Computed values

Crystal  Space group  System  Method  Remark  Result
Cs3As5O9  P31m  electrons  r2SCAN + spin-orbit coupling  -  thermoelectric power (TEP) at 300 K with doping of 1e+18 per cubic centimetre -446 μV K⁻¹; thermoelectric power (TEP) at 300 K with doping of 1e+19 per cubic centimetre -252 μV K⁻¹; thermoelectric power (TEP) at 300 K with doping of 1e+20 per cubic centimetre -93 μV K⁻¹; thermoelectric power (TEP) at 300 K with doping of 1e+21 per cubic centimetre -34 μV K⁻¹
KO₁₂P₃Sn₄  R3c, #161  -  r2SCAN  signs depend on the cell's orientation  electronic term of the EO tensor element r13 0.47 pm/V; electronic term of the EO tensor element r51 0.48 pm/V; electronic term of the EO tensor element r33 -0.10 pm/V; electronic term of the EO tensor element r22 0.01 pm/V